| Crystal | Symmetry | Method | Volume per atom [A^3/atom] |
|---|---|---|---|
| YAu2 | I4/mmm | SCAN | 20.5 |